Simulation summary

PET-OMat-S (machine-learned potential) predicts that orthorhombic WIrNiSi₃ in #25 has a cell volume per atom of 15.3 Å^3/atom.
BLYP gives Tl2PbGeBr6 in R3 a cell volume per atom of 41.9 Å^3/atom.